CaGa2P2 in R-3m by DFT-PBE => net magnetization 0.00 μB per atom
hafnium tantalum boride (HfTaB3) in Cmcm by DFT-r2SCAN => net magnetization 0.00 μB per atom
lithium platinum antimonide (LiPt2Sb) in Fm-3m by DFT-r2SCAN => net magnetization 0.00 μB per atom
YSbSe in P4/nmm by r2SCAN+rVV10 => net magnetization 0.00 μB per atom